Calculated properties

Calculations on NbGdNaKO5 in P4/nmm with r2SCAN yield a field gradient Vzz (Nb) of 9.26 ×10²¹ V/m², a field gradient's asymmetry (Nb) of 0.00, a quadrupole coupling size (Nb) of 71.7 MHz and a highest NQR line (Nb) of 11.9 MHz.
Calculations on Ga2Zn3Rh2 in C2/m with r2SCAN yield an absorption of a small sphere in water (400 to 700 nm) of 12 μm²/μm³ and an absorption of a small sphere in water (700 to 1350 nm) of 5.8 μm²/μm³.
With r2SCAN, we obtain for HfGeS in I4/mmm a colour CIELAB (L*) of 69, a colour CIELAB (a*) of -2, a colour CIELAB (b*) of -8 and a colour CIELAB (C*) of 8.
With r2SCAN, we obtain for Ir2WTi3 in P4/mmm a unscreened plasma energy of free electrons of 3.85 eV, a least unscreened plasma energy over polarisations of 2.80 eV, a lowest plasmon of 13.52 eV, a plasmonic quality −ε1/ε2 at 633 nm of 0.12, a sunlight absorbed by an opaque piece of 39 % and a daylight through a 10 nm film of 18 %.
Calculations on In2BaF8 in C2/m with r2SCAN yield a mean electron effective mass of 0.49 m_e.
Calculations on Cu2F3 in Imm2 with r2SCAN+U yield a mean Bader charge (Cu) of 1.12 e and a mean Bader charge (F) of -0.75 e.
Calculations on C11H19Cl2NO3RuS2 in P-1 with r2SCAN+rVV10 yield a mean Bader basin volume (Cl) of 31.2 Å³.
Calculations on dysprosium chromate (DyCrO4) in I4122 with r2SCAN+U shifted to the HSE06 gap yield a refractive index at 589 nm (across c) of 2.45 and a refractive index at 589 nm (along c) of 2.61.